Computed values

LiH (R3m, #160), -4.5% biaxial strain in the (0001) plane / r²SCAN / calculated energy band gap 3.82 eV